Simulation summary

When monoclinic K6Si2O7 in P21/c is calculated with r²SCAN+rVV10, the B0 is 51 GPa.
When La2Mo5O2N7 in P4/mmm is calculated with r2SCAN meta-GGA, the B0 is 257 GPa.
We ran r²SCANh on cubic KF in F-43m and found that its magnetization M is 0.00 Bohr magnetons per atom.
We ran DFT (PBE) on monoclinic Lu4O4SeS in P2/c and found that its mass per unit volume is 9.01 g/cm³, its energy relative to competing phases is 5 meV per atom and its cohesive energy (E_coh) is 6.54 eV/atom.
As measured, NbO2 (tetragonal, I41/a) has a density of 5.9 g/cm³ (theoretical density) and a cohesive energy of 6.9272 eV per atom (0 K). We ran r2SCAN meta-GGA on tetragonal NbO2 in I41/a and found that its mass per unit volume is 5.90 g/cm³, its energy relative to competing phases is -23 meV per atom and its cohesive energy (E_coh) is 6.83 eV/atom.
When rhombohedral Li3Sc3Te2O12 in R3 is calculated with G0W0 with the Bethe-Salpeter equation (from r²SCAN) (remark: estimated for the indirect exciton, with the direct one at 5.28 eV), the calculated Eg^opt (G0W0+BSE) is 5.04 eV.
We ran r²SCAN+U+rVV10 fit to orders, Monte Carlo on tetragonal Rb2MnBr4 in I4/mmm and found that its Néel temperature from energy mapping is 42 K.
We ran r²SCAN+rVV10 on tetragonal CuCoBr4 in P-42c (remark: the magnetic order is undecided) and found that its magnetization M is 0.00 Bohr magnetons per atom.